First-principles data

Within HSE06, S on As's site in cubic BAs (F-43m) (neutral, 1 unpaired electron) (remark: from a small supercell, whose images affect the defect strongly) is found to have a separation between the sulfur atom and each of its 3 nearest boron atoms of 1.95 angstrom and a distance between S and its 4th closest B neighbour of 2.55 angstrom.